First-principles data

| Formula | System | Method | Remark | Result |
|---|---|---|---|---|
| amorphous Si2N2O network | reaction Si-N + H2 → Si-H + H-N of one molecule with one Si-N bond, one representative scissile bond of 1.75 Å making angles of 119° and 132° at N, first shells: 1 O and 3 N around the attacked Si, 3 Si around the leaving N | r2SCAN+rVV10 | a learned potential made the glass; other bonds change too; the highest of 2 saddles | ZPE correction to the TS energy (relative to the gas-phase molecule and the empty glass) 0.17 eV |
| amorphous SiCN:H dielectric whose H atomic fraction is 39% (represented by Si36N22C28H54) | reaction Si-H + H2S → Si-SH + H2 of one molecule with one Si-H bond, at one 1.49 Å Si–H bond selected for a low transition-state energy, attacked Si coordinated by 1 H, 2 N and 1 C, leaving H by 1 Si | r2SCAN+rVV10 | the glass is a bond-switching model; other bonds change too | ZPE correction to the TS energy (relative to the gas-phase molecule and the empty glass) 0.00 eV |
| bare a-Al2O3 slab | ligand transfer O* + NbF5 → O-NbF4* + F*, which hands F to a top Al atom (originally bonded to 3 O), surface unit cell of 1.11 nm² | r2SCAN+rVV10 | one patch of a glass that a learned potential made | ZPE correction to ETS (referenced to separated reactants) 0.03 eV; ZPE correction to the reaction energy (separated reactants → product) 0.04 eV |
| amorphous HfO2 network | reaction Hf-O + H2 → Hf-H + H-O of one molecule with one Hf-O bond, one representative scissile bond (2 Å), attacked Hf centre bound to 5 O, leaving-group O bound to 4 Hf at 102°, 108° and 123° to the scissile bond | r2SCAN+rVV10 | a learned potential made the glass; other bonds change too; rough, as the saddle's unstable mode wasn't resolved; the attacked bond doesn't fully break; a higher saddle may lie on the way | ZPE correction to the TS energy (relative to the gas-phase molecule and the empty glass) 0.23 eV |